Calculated properties

DFT (r2SCAN) gives a neutral Al_As center in Ga3AlAs2Sb2 in No. 35 (32-atom cell) a mean outward displacement of first-shell atoms from the defect site of 0.030 angstrom and a greatest distance moved by any host atom of 0.151 angstrom.

DFT (r2SCAN) gives RhPt3Pd3(10-11) in No. 148 (11.4 Å film) a ⟨d_NN⟩ of 2.667 angstrom, a film thickness t from the outermost nuclear positions of 10.62 angstrom and a closest atom–atom distance of 2.606 angstrom.

HSE12s+SOC predicts that HfPdGa2(1 0 0) in No. 62 (13.0 Å film) has a calculated bandgap energy of 0.00 eV.

DFT (r2SCAN) predicts that CoNi3Cu4(11-20) in No. 160 (4.9 Å film) has a calculated bandgap energy of 0.00 eV.

PBEsol0 predicts that a neutral Sn_i center in TiSnPt2S8 in No. 156 (36-atom cell) (remark: doubtful) has a largest on-site spin moment of 0.384 Bohr magnetons.

hybrid DFT (HSE06) predicts that CaBi(1 1 0) in No. 123 (13.1 Å film) has a work function φ of 3.69 eV.

PET-OMAD-S (machine-learned potential) predicts that Ca4BiTe2Br in No. 139 has a lowest ω_opt(Γ) (< 0 if imaginary) of 48.06 cm^-1.

DFT (PBEsol) predicts that WPt5(0 1 0) in No. 65 (5.9 Å film) has a γ_surf of 1.97 J/m².

DFT (r2SCAN) predicts that a neutral Au_Sb center in Ti4AuC2Sb in No. 187 (32-atom cell) has a density of electronic states g(E) within roughly 0.4 eV on either side of the Fermi level of 0.585 states/eV per atom.

r2SCAN+D3(BJ) predicts that Y4SeS2(10-11) in No. 166 (13.3 Å film) has a density of electronic states g(E) within roughly 0.2 eV on either side of the Fermi level of 0.627 states/eV per atom.

EV93 gives the (110) surface of NbPtSi in Pnma (9.8 Å film) a work function φ of 3.93 eV.

r2SCAN+D3(BJ) gives a P_As center (3-fold site) in As3Se2 in No. 166 (1 in 21) a cell length a of 3.646 angstrom, a c of 29.12 angstrom, an average of the 3 shortest interatomic distances from the doping site of 2.376 angstrom and a relative change in volume per atom of -0.353 %.

DFT (PBEsol) gives a neutral Vac_Au center in MgYAu2 in No. 123 (32-atom cell) a density of electronic states g(E) within roughly 0.4 eV on either side of the Fermi level of 0.531 states/eV per atom.

DFT (r2SCAN) predicts that Nb5Te4(1 0 1) in No. 87 (6.8 Å film) has a γ_surf of 1.04 J/m².

hybrid DFT (HSE06) predicts that Mg5Rh6Sn(0 1 0) in No. 65 (19.7 Å film) has a work function φ of 4.32 eV.

DFT (r2SCAN) gives a neutral Vac_Zn center (site 1 of 2) in ordered Cd0.25Zn0.75Te in No. 25 (32-atom cell, from the pure elements) (remark: doubtful) an energy of formation of 2.44 eV.

HSE06+D3(BJ) predicts that an I_Se center (site 2 of 4) in HfZrSn2Se8 in No. 164 (1 in 24) (remark: doubtful: it includes the strain energy of another functional's geometry) has a substitution energy of 0.22 eV.

r2SCAN+SOC gives Ti2RuAu(1 1 0) in No. 123 (4.3 Å film) a γ_surf of 1.78 J/m².

PET-OMAD-S (machine-learned potential) predicts that YPdAs in No. 62 has an enthalpy of formation of -1.23 eV per atom.

DFT (PBEsol) gives a (001)-oriented film of Pt6Cu5Sb (about 12 Å thick (on the ordered crystal's own axes), with Ni for the outermost Cu) a ⟨d_NN⟩ of 2.563 angstrom, a geometric thickness (center to center of the outermost atoms) of 9.735 angstrom and a first-neighbor distance from a substitutional site to the film's host atoms of 2.510 angstrom.

DFT (r2SCAN) predicts that the (110) surface of TaNb3Ru4 in P4/mmm (4.3 Å film) has a ⟨d_NN⟩ of 2.604 angstrom, a film thickness t from the outermost nuclear positions of 2.203 angstrom and a closest atom–atom distance of 2.597 angstrom.

hybrid DFT (HSE06) gives a (100)-oriented film of PdAu4Ag3 (about 10 Å thick ({110} on the underlying tetragonal axes), with Cu for the outermost Ag) a work function φ of 4.82 eV.

SCAN+rVV10 predicts that GaAl4As4Sb(1 0 0) in No. 119 (4.1 Å film) (remark: doubtful: it includes the strain energy of another functional's geometry) has a γ_surf of 0.71 J/m².

DFT (r2SCAN) gives MgPt2Al in No. 123 a calculated bandgap energy of 0.00 eV.